First-principles data

* CuZnGa3 (P-1): r²SCAN ħω_p (intraband, unscreened) 5.80 eV, unscreened plasma energy (minimum over polarisation directions) 5.13 eV, lowest plasmon frequency 13.95 eV, fraction of incident sunlight absorbed by an opaque specimen 43 %, daylight transmission at 10 nm thickness 20 %, bandwidth of hyperbolic dispersion 0.00 eV